First-principles data

Crystal & Space group & Case & Functional & Remark & Result \\
\hline
Nb3W & R-3m & neutral V_{Nb}, 32-atom supercell & HSE06 hybrid DFT & - & density of states within about 0.4 eV of the Fermi level 0.865 states/eV per atom \\
ZrAl3 & C2/m & neutral Zr-on-Al antisite (site 3 of 3), 32-atom cell & r2SCAN meta-GGA & - & density of states within about 0.4 eV of the Fermi level 0.294 states/eV per atom \\
PtSbSe & Pmn21 & - & BEEF-vdW & doubtful: the average over energy may be far from the value at the Fermi level itself, and can even change the other way & density of states within about 0.4 eV of the Fermi level 0.452 states/eV per atom \\
Ba2MnNiAs2N & P1 & - & DFT (PBEsol) & - & density of states within about 0.4 eV of the Fermi level 0.491 states/eV per atom; spin polarisation near the Fermi level 8.44 %; largest spin moment on one atom 1.353 μB \\
AlMgZn & P-62m & - & MS-PBEl & - & density of states within about 0.4 eV of the Fermi level 0.333 states/eV per atom \\
CuS2SeY4 & P2/m & Te_{Se}, substituted fraction x = 1/4 & DFT (PBEsol) & - & density of states within about 0.4 eV of the Fermi level 0.523 states/eV per atom \\
Co3Mn2Ni3 & P4mm & - & rev-vdW-DF2 & doubtful & density of states within about 0.4 eV of the Fermi level 1.296 states/eV per atom; spin polarisation near the Fermi level 46.18 %; largest spin moment on one atom 2.795 μB \\
O4Sc2Y & Cmcm & - & DFT-LDA & - & density of states within about 0.4 eV of the Fermi level 0.258 states/eV per atom \\
BaGa2Pt2Sr & P-3m1 & La_{Ba}, substituted fraction x = 1/4 & optB86b-vdW & - & density of states within about 0.4 eV of the Fermi level 0.686 states/eV per atom \\
Hf3S4Te2 & P-3m1 & neutral V_{Te}, 36-atom supercell & TASK & - & density of states within about 0.4 eV of the Fermi level 0.165 states/eV per atom \\
Sc5Se5Te & P-1 & Br_{Se} (site 3 of 3), substituted fraction x = 1/15 & r²SCAN+SOC & - & density of states within about 0.4 eV of the Fermi level 0.498 states/eV per atom \\
Al2Co2Si & P-3m1 & - & DFT-LDA & - & density of states within about 0.4 eV of the Fermi level 0.578 states/eV per atom \\
AlAu & Cmcm & - & DFT (PBEsol) & - & density of states within about 0.4 eV of the Fermi level 0.252 states/eV per atom \\
Ba2LaFe3O9 & P-3m1 & - & rMS-RPBEl & - & density of states within about 0.4 eV of the Fermi level 0.278 states/eV per atom; spin polarisation near the Fermi level -25.94 %; largest spin moment on one atom 3.370 μB \\
hexagonal zirconium(II) oxide & - & Ag_{Zr} (6-fold site), substituted fraction x = 1/18 & r²SCAN+rVV10 & - & density of states within about 0.4 eV of the Fermi level 0.246 states/eV per atom \\
Al7Cu & P4/mmm & neutral Cu_{Al} (site 4 of 4), 32-atom supercell & SG4 & - & density of states within about 0.4 eV of the Fermi level 0.363 states/eV per atom \\